Formula, Case, Functional, Remark, "F 1s CLS relative to gas-phase ClF3 (F bonded to Cl, averaged over 3 atoms) [eV]", "Initial-state contribution to the F 1s core-level shift relative to F bonded to Cl in gaseous ClF3, a mean over 3 such atoms [eV]", "CLS_FS of F 1s with respect to F bonded to Cl in gaseous ClF3, a mean over 3 such atoms [eV]"
amorphous HfO2 surface with F at an areal density of 6.7 atoms/nm², "F atom (bonded to 2 Hf of the surface) of reacted ClF3 (split into ClF2 (on Hf) and F (on Hf)), θ = 0.84 nm⁻²", r2SCAN ΔSCF on r2SCAN+rVV10 geometries, "not checked against measurements; one small patch, and a learned potential made the glass; the surface is metastable, as it has a lower form; other products may be lower", -3.17, -1.86, -1.31